Computed values

r²SCAN run on Pd9Au2Ag (P4/mmm) finished: density of states within about 0.4 eV of the Fermi level = 1.147 states/eV per atom
HSE06 run on Sr2PtZn3Ga4 (P-4m2), neutral Ga vacancy defect (site 1 of 3), cell size N_atoms = 30 finished: density of states within about 0.4 eV of the Fermi level = 0.368 states/eV per atom
mBEEF run on SrMo6Se8 (R-3), W dopant on a Mo site, substitution level 1/12 finished: density of states within about 0.4 eV of the Fermi level = 0.384 states/eV per atom
r2SCAN+D3(BJ)-ATM run on Sn3Ge4 (R-3m) finished: density of states within about 0.4 eV of the Fermi level = 0.042 states/eV per atom
PBEsol run on Hf2PtSi3 (Fmmm) finished: density of states within about 0.4 eV of the Fermi level = 0.324 states/eV per atom
OFR2 run on Y3AgIn3Ge2 (P31m) finished: density of states within about 0.4 eV of the Fermi level = 0.457 states/eV per atom
PBEsol run on PdAl2 (Pnma), Ag substituting for Pd, 1 in 8 finished: density of states within about 0.4 eV of the Fermi level = 0.251 states/eV per atom
revTPSS run on Rh5Te8 (P-3m1) finished: density of states within about 0.4 eV of the Fermi level = 0.556 states/eV per atom
HSE06 run on Fe15GaGe4 (P4/mmm) finished: density of states within about 0.4 eV of the Fermi level = 0.395 states/eV per atom, spin polarisation near the Fermi level = -38.62 %, largest spin moment on one atom = 3.012 μB
PBEsol run on Hf4Zr4C7N (Cm), neutral C vacancy defect (site 3 of 7), cell size N_atoms = 48 finished: density of states within about 0.4 eV of the Fermi level = 0.204 states/eV per atom
OFR2 run on ZrFe2Al (Immm) finished: density of states within about 0.4 eV of the Fermi level = 0.980 states/eV per atom, spin polarisation near the Fermi level = -55.62 %, largest spin moment on one atom = 0.513 μB
BEEF-vdW run on ordered LaFeGe0.5Si0.5 (P4mm) finished: density of states within about 0.4 eV of the Fermi level = 0.903 states/eV per atom